{"formula": "V2Mn3Al", "sg": "P4/mmm", "xc": "r2SCAN", "remark": "doubtful", "near-Fermi-level density of states (DOS, window half-width ≈ 0.2 eV) [states/eV per atom]": 0.440, "electron spin polarization in an energy window around E_F [%]": 24.34, "maximum site-projected spin moment [μB]": 3.202}
{"formula": "Mo8Ru", "sg": "I4/mmm", "xc": "PBEsol", "near-Fermi-level density of states (DOS, window half-width ≈ 0.2 eV) [states/eV per atom]": 0.895, "Voigt–Reuss–Hill shear modulus [GPa]": 113.3, "VRH-averaged elastic modulus E [GPa]": 299.9, "c11 [GPa]": 464.9, "c12 [GPa]": 190.5, "c13 [GPa]": 192.5}
{"formula": "SnP", "sg": "R-3m", "xc": "r2SCAN+rVV10", "near-Fermi-level density of states (DOS, window half-width ≈ 0.2 eV) [states/eV per atom]": 0.040}
{"formula": "VMo2S4Te2", "sg": "P3m1", "xc": "LDA", "near-Fermi-level density of states (DOS, window half-width ≈ 0.2 eV) [states/eV per atom]": 0.405, "electron spin polarization in an energy window around E_F [%]": -27.84, "maximum site-projected spin moment [μB]": 0.491}
{"formula": "Cs2Zn2SbP", "sg": "P-6m2", "case": "fixed Cs2Zn2AsP cell", "xc": "TPSS", "near-Fermi-level density of states (DOS, window half-width ≈ 0.2 eV) [states/eV per atom]": 0.086}
{"formula": "Co3GeO4", "sg": "I-42m", "xc": "r2SCAN", "near-Fermi-level density of states (DOS, window half-width ≈ 0.2 eV) [states/eV per atom]": 0.313, "electron spin polarization in an energy window around E_F [%]": -84.13, "maximum site-projected spin moment [μB]": 2.281}
{"formula": "CrFeCo4Al2", "sg": "R-3m", "xc": "LAK", "near-Fermi-level density of states (DOS, window half-width ≈ 0.2 eV) [states/eV per atom]": 0.576, "electron spin polarization in an energy window around E_F [%]": -3.82, "maximum site-projected spin moment [μB]": 2.953}
{"formula": "white tin (Sn)", "xc": "PBEsol+D3", "near-Fermi-level density of states (DOS, window half-width ≈ 0.2 eV) [states/eV per atom]": 0.483, "average band velocity magnitude at E_F [10⁵ m/s]": 12.56}
{"formula": "CoSn4", "sg": "P4/nbm", "case": "under biaxial strain of +1% in the (001) plane", "xc": "MS-PBEl", "remark": "doubtful", "near-Fermi-level density of states (DOS, window half-width ≈ 0.2 eV) [states/eV per atom]": 0.382}
{"formula": "MnNi3Co3Pt", "sg": "P4mm", "xc": "TM", "near-Fermi-level density of states (DOS, window half-width ≈ 0.2 eV) [states/eV per atom]": 0.806, "electron spin polarization in an energy window around E_F [%]": -53.13, "maximum site-projected spin moment [μB]": 3.300}
{"formula": "W2CoPd2Si4", "sg": "P3m1", "xc": "HSE06", "near-Fermi-level density of states (DOS, window half-width ≈ 0.2 eV) [states/eV per atom]": 0.394}
{"formula": "Y2Pt4ZnPb3", "sg": "P-4m2", "xc": "LDA (VWN)", "near-Fermi-level density of states (DOS, window half-width ≈ 0.2 eV) [states/eV per atom]": 0.549}
{"formula": "CuAuSn", "sg": "I4/mmm", "case": "+3.6% [100] uniaxial strain", "xc": "PBEsol", "near-Fermi-level density of states (DOS, window half-width ≈ 0.2 eV) [states/eV per atom]": 0.300, "energy difference ΔE with respect to the unstrained lattice [meV/atom]": 5.578, "σ (uniaxial, tension positive) [GPa]": 2.920}
{"formula": "Lu2ZnSi2", "sg": "Immm", "xc": "WC", "near-Fermi-level density of states (DOS, window half-width ≈ 0.2 eV) [states/eV per atom]": 0.593}
{"formula": "Fe3Cu4", "sg": "R3", "xc": "r2SCAN", "near-Fermi-level density of states (DOS, window half-width ≈ 0.2 eV) [states/eV per atom]": 0.767, "electron spin polarization in an energy window around E_F [%]": -64.56, "maximum site-projected spin moment [μB]": 2.788}
{"formula": "YSc2Sb3", "sg": "I4/mmm", "xc": "r2SCAN", "near-Fermi-level density of states (DOS, window half-width ≈ 0.2 eV) [states/eV per atom]": 0.130, "Voigt–Reuss–Hill shear modulus [GPa]": 39.94, "VRH-averaged elastic modulus E [GPa]": 99.90, "c11 [GPa]": 115.9, "c12 [GPa]": 60.14, "c13 [GPa]": 23.09}
{"formula": "BaPbAu2As2", "sg": "P-3m1", "xc": "EV93", "near-Fermi-level density of states (DOS, window half-width ≈ 0.2 eV) [states/eV per atom]": 0.144}
{"formula": "La3B2C2N2", "sg": "C2/m", "case": "+0.5% biaxial strain in the (100) plane", "xc": "PBEsol", "near-Fermi-level density of states (DOS, window half-width ≈ 0.2 eV) [states/eV per atom]": 0.226, "energy difference ΔE with respect to the unstrained lattice [meV/atom]": 0.390, "half-trace of the in-plane stress tensor (compression negative) [GPa]": 0.899}
{"formula": "W2Ti", "sg": "Cmcm", "xc": "r2SCAN+SOC", "near-Fermi-level density of states (DOS, window half-width ≈ 0.2 eV) [states/eV per atom]": 0.853}
{"formula": "Ni2Se", "sg": "Cmcm", "case": "+1% [001] uniaxial strain", "xc": "rVV10", "near-Fermi-level density of states (DOS, window half-width ≈ 0.2 eV) [states/eV per atom]": 1.217, "energy difference ΔE with respect to the unstrained lattice [meV/atom]": 0.431, "σ (uniaxial, tension positive) [GPa]": 0.847}
{"formula": "Ca2Pt2Pd2P3", "sg": "I-4m2", "xc": "r2SCAN+SOC", "near-Fermi-level density of states (DOS, window half-width ≈ 0.2 eV) [states/eV per atom]": 0.385}
{"formula": "LiRuNiGa", "sg": "F-43m", "xc": "LDA", "near-Fermi-level density of states (DOS, window half-width ≈ 0.2 eV) [states/eV per atom]": 0.820, "average band velocity magnitude at E_F [10⁵ m/s]": 3.769, "Voigt–Reuss–Hill shear modulus [GPa]": 68.95, "VRH-averaged elastic modulus E [GPa]": 182.8, "c11 [GPa]": 230.9, "c12 [GPa]": 146.6}
{"formula": "CrIr2", "sg": "Cmcm", "xc": "MS1", "near-Fermi-level density of states (DOS, window half-width ≈ 0.2 eV) [states/eV per atom]": 0.680}
{"formula": "Mn", "sg": "P63/mmc", "case": "at 5 GPa", "xc": "LDA", "near-Fermi-level density of states (DOS, window half-width ≈ 0.2 eV) [states/eV per atom]": 1.333}